DFT results

C on O's site with added H near the interface of amorphous SiO2 on amorphous InGaZnO4 (model 2) (3.7 Å into the amorphous InGaZnO4 from interface 1) was studied in HSE06 (remark: one site in one model; this method missed its lab check), where its isotropic C-13 hyperfine coupling of the atom with the most spin at charge state +2 equals 44.0 MHz. Within HSE06, interstitial carbon near the interfaces of SiO2 with the two polar faces of 4H-SiC (model 3) (4.9 Å into a-SiO2 from interface 1 (Si-face 4H-SiC(0001)/SiO2), coordinated by 1 O and 1 Si in charge state +2, by 1 O and 2 Si in charge state -1) (remark: one site in one model; this method missed its lab check) is found to have an isotropic C-13 hyperfine coupling of the atom with the most spin at charge state +1 of 275.6 MHz. the C interstitial near the Al2O3/4H-SiC(0001) interface (1.1 Å into amorphous Al2O3 from interface 1 (Si face, (0001), of 4H-SiC), bonded to 1 Al + 2 O at charge +2 and to 3 Al + 1 O at charge -2) was studied in HSE06 (remark: one site in one model; this method missed its lab check), where its isotropic C-13 hyperfine coupling of the atom with the most spin at charge state +1 equals 72.1 MHz.